First-principles data

formula; symmetry; case; theory; remark; result; experiment
CoV2Si2; P4/mbm, #127; -; SevenNet-0 (machine-learned potential); -; "shear modulus (Hill average) 63.64 GPa; Young's modulus (Hill average) 171.7 GPa; elastic constant C11 317.8 GPa; elastic constant C12 183.9 GPa; elastic constant C13 173.1 GPa; elastic constant C33 171.4 GPa"; -
A15 Ta3Au; Pm-3n; -2.4% uniaxial strain along [110]; r2SCAN meta-GGA; -; theoretical band gap 0.0 eV; unstrained Ta3Au (A15, Pm-3n): band gap = 0 eV (a metal, no gap)
Ca2In3MnS8; R-3m, #166; -; HSE06 hybrid DFT; -; theoretical band gap 0.0 eV; -
AlAs; Cmcm, #63; -; SG4; -; density of states within about 0.2 eV of the Fermi level 0.401 states/eV per atom; -
In2O6BrCl; R3m, #160; -; BLYP; -; "elastic constant C13 6.95 GPa; elastic constant C33 9.56 GPa; elastic constant C44 4.06 GPa; Poisson's ratio (Hill average) 0.307; longitudinal speed of sound in a polycrystal 2.293 km/s; transverse speed of sound in a polycrystal 1.210 km/s"; -
monoclinic AlNbO4; C2/m, #12; under uniaxial strain of +0.75% in the [010] direction; evGW0@PBEsol; -; theoretical band gap 6.2 eV; -
ferroelectric LiTaO3; R3c; +2% uniaxial strain along [1-100], other dimensions held; r2SCAN meta-GGA; doubtful; hole mass (harmonic mean over directions) 2.180 m_e; -
TiMoCo6; P4/mmm, #123; ordered, space group P4/mmm, 67% unlike pairs; EAM (force field); -; volume 12 Å³/atom; -
Al2TeS4; C2/m, #12; +1.5% [010]/[100] shear strain; rMS-RPBEl; -; mean electron effective mass 0.47 m_e; -
Ag12CuIn3; P4/mmm, #123; under uniaxial strain of -1.2% in the [110] direction; r2SCAN meta-GGA; -; mean transverse strain 0.389 %; -
Sr2AgMg; P21/m; -; WC; -; theoretical band gap 0.0 eV; -
A15 Nb3Si; Pm-3n; -2.25% biaxial strain in the (001) plane, other dimensions held; DFT-LDA; -; density of states within about 0.2 eV of the Fermi level 1.218 states/eV per atom; -